First-principles data

Q: What does HSE06-D3(BJ)//r2SCAN+rVV10 give for the etch step (*O)SiF3 + Cl(g) → *O• + SiClF3(g) (Cl• breaking the last Si-O back bond, from the Si side; once the site has reacted with 2 HF) on non-crystalline SiO2 with 4.1 F atoms per square nanometre (at a site where one Si atom starts bonded to F at 1.56, F at 1.57, F at 1.57, O at 1.60 Å, 1.45 nm² cell) (remark: this method missed its lab check on barriers; one patch of a glass that a learned potential made; one site of one small amorphous model; semilocal DFT tends to lower or remove radicals' barriers; the surface is metastable, as it has a lower form)?
A: The reaction barrier with respect to the adsorbed reactant is 1.54 eV, the reverse activation energy from the adsorbed products is 0.35 eV and the max_(i<j) (E_j − E_i) along the reaction path, including desorption is 1.72 eV.

Task: estimate the r2SCAN meta-GGA result for an O atom (bonded to 2 In and 2 Zn; 3.80 Å from the defect) at an O vacancy holding two H (charge +2; as one H on metal and a hydroxyl; the missing O was bonded to 4 In; nearest metals In at 1.9 Å, In at 2.0 Å, In at 2.4 Å, In at 2.6 Å and In at 3.3 Å) in amorphous In-Zn oxide (In:Zn = 2:1) (remark: not checked against measurements; a learned potential made the glass; includes a lasting rearrangement of the glass; without the cell's charged background, about 0.2 eV higher per unit of positive charge; with the core hole its sign may differ).
Answer: O 1s BE shift (initial state only) vs. mean O BE of the defect-free film -0.17 eV and change in the atom's initial-state O 1s binding energy on introducing the defect 0.19 eV

Q: What does r2SCAN+rVV10 give for 4H-SiC(11-20) + 11.2 HF/nm² (adsorbed on the bare surface) (1.07 nm² cell) (remark: a rebuilt layer, which a real surface needn't reach; from a provisional projection)?
A: The mean ICOHP per F–Si bond, added F with 1 Si neighbours is -8.73 eV and the mean F-Si bond order (ICOBI) for added F bonded to 1 Si is 0.66.

Task: estimate the RPBE//r2SCAN+rVV10 result for the etch reaction GaF3(s) + 3 Hdmae(g) → Ga(dmae)3(g) + 3 HF(g) (dmae = 2-dimethylaminoethoxide) of GaF3 bulk (space group R-3c) (remark: only r2SCAN+rVV10 has a lab check's verdict).
Answer: overall reaction energy, normalised to the number of atoms removed 1.66 eV

Q: What does PBEsol ΔSCF on r2SCAN+rVV10 geometries give for a surface O atom (bonded to H and Hf, and to Si of the adsorbate; 0.1 Å below the adsorbate-free surface's top heavy atom; one of 2 alike) beside intact adsorbed SiBr4 on amorphous HfO2 surface at a coverage of 6.7 OH per nm² (coverage 0.84 per nm²) (remark: its lab check passed, but had no case like this; one small patch, and a learned potential made the glass; at best metastable, as a reacted form is lower)?
A: The O 1s core-level binding energy (CLBE, from the surface's pre-adsorption vacuum level, aligned to one measured peak) is 536.95 eV and the XPS chemical shift of O 1s from the substrate component is 2.44 eV.

Q: What does binary-encounter-Bethe (BEB) theory on Hartree-Fock orbitals with an ωB97M-V threshold give for gaseous Si(NMe2)(OMe)3 (name: (dimethylamino)trimethoxysilane) (remark: this method missed its lab check)?
A: The total electron ionization (EI) cross-section maximum is 22.5 Å².

Task: estimate the r2SCAN meta-GGA result for wurtzite CdSe, space group P6₃mc (No. 186), doped with Cl at 1.39% of the Se sites (2.4×10^20 cm^-3) (periodic array of neutral dopants, at the undoped r2SCAN+rVV10 lattice, no spin-orbit coupling) (remark: the same calculation in HSE06 missed its lab check).
Answer: calculated Δ(E_C − E_V) of the pristine host with the same density n of jellium-compensated electrons -0.007 eV, blue shift of the absorption edge of the undoped host at the same electron concentration in jellium 0.900 eV, conductivity effective mass of the undoped host with an equal electron concentration in jellium 0.260 m0 and unscreened Drude plasma energy with the dopants replaced by jellium at the same free-electron density 1.14 eV

Task: estimate the r2SCAN+rVV10 result for clean adatom/rest-atom reconstructed Si(111)-(2×2) after uptake of 0.7 HF/nm² (1.53 nm² cell) (remark: a rebuilt layer, which a real surface needn't reach).
Answer: mean Bader charge per added fluorine atom bonded to 1 Si -0.88 e and average F-Si distance for added F with 1 bonded Si neighbors 1.616 Å

Q: What does HSE06 hybrid DFT give for F on O's site next to Sc on Hf's site in HfZrO4 (space group Pc) (polar orthorhombic phase, Hf and Zr in alternate (001) planes, charge +1, spin 1/2, on the O site with 2 Hf and 1 Zr at a mean 2.11 Å, about C1 symmetry, nucleus: F with 1 Sc at 2.15 Å, 1 Hf at 2.26 Å and 1 Zr at 2.27 Å, part of the defect, 2.95 Å from the atom with the most spin) (remark: a lower, rearranged state exists)?
A: The integrated spin magnetization in the atom's Voronoi volume is -0.001 electrons.

Q: What does r2SCAN meta-GGA give for a Ga atom (bonded to 5 O; 2.57 Å from the defect) at interstitial H (charge -1; as a hydroxyl; nearest metals Ga at 2.5 Å, Ga at 2.6 Å, In at 2.8 Å, In at 3.0 Å and In at 3.1 Å) in amorphous In-Ga oxide (In:Ga = 1:2) (remark: not checked against measurements; a learned potential made the glass; metals trap two of the electrons, and in HSE06 such forms are almost never as stable as charge +1; includes a lasting rearrangement of the glass; without the cell's charged background, about 0.2 eV higher per unit of positive charge; with the core hole its sign may differ)?
A: The Ga 1s BE shift (initial state only) vs. mean Ga BE of the defect-free film is -0.39 eV and the change in the atom's initial-state Ga 1s binding energy on introducing the defect is -0.27 eV.

Task: estimate the transition-state theory on PBEsol with r2SCAN+rVV10's prefactor result for one adsorbed Au atom on an Ag(110) substrate (remark: the same calculation in r2SCAN+rVV10 missed its lab check on barriers).
Answer: adatom hop rate per path along the second-easiest diffusion direction at 25 °C 1.1e-07 s⁻¹, adatom hop rate per path along the second-easiest diffusion direction at 100 °C 0.00082 s⁻¹, adatom hop rate per path along the second-easiest diffusion direction at 250 °C 21 s⁻¹ and adatom hop rate per path along the second-easiest diffusion direction at 400 °C 5900 s⁻¹

Q: What does rev-vdW-DF2 give for atomic O on the Al/Rh-terminated RhAl(110) surface (1.3 O atoms/nm², most stable site)?
A: The wavenumber ν̃ of the lowest of three localised oxygen vibrations in a static lattice is 158 1/cm, the intermediate frequency among the three frozen-host vibrational modes of the oxygen atom is 441 1/cm and the O vib. freq. (fixed host, max. of 3 modes) is 529 1/cm.